Computed values

Compound  Space group  Functional  Remark  ΔE_f [eV per atom]
Mg3Pt2ZnGa3  P-62m  DFT (LDA)  doubtful: it includes the strain energy of another functional's geometry  -0.5